1. cubic LuPt (Pm-3m): GGA-PBE mass per unit volume 15.20 g cm⁻³, signed distance to the hull of all other phases (positive above) 40 meV/atom, atomization energy per atom 6.08 eV per atom, N(E_F) 0.51 per eV per atom
2. hexagonal Zr3Cu4Si2 (P-62m), interstitial He: r²SCAN binding energy of a single interstitial He atom -3.34 eV, volume change on inserting one He atom 6.6 Å^3, total magnetic moment of the cell with one extra He atom relative to the pristine cell 0.00 μB